With MACE-MPA-0 (machine-learned potential), we obtain for Be1 Mn3 Ta2 in R-3m a formation energy of -0.26 eV/atom.